{"formula": "glassy InGaZnO4", "case": "O atom (bonded to 2 In, 1 Ga and 1 Zn; 3.33 Å from the defect) at interstitial H (charge -1; as H on metal; nearest metals Ga at 1.7 Å, Zn at 1.7 Å, Zn at 2.8 Å, Ga at 3.1 Å and Zn at 3.2 Å)", "xc": "r2SCAN", "remark": "such values missed their lab check; a learned potential made the glass; usually not the lowest form at this charge", "¹⁷O QCC (C_Q) [MHz]": 2.32, "EFG asymmetry parameter η": 0.23}